[r2SCAN meta-GGA] strontium tin selenide Sr3Sn4Se7 (C2): net magnetic moment μ = 0.0 μ_B/atom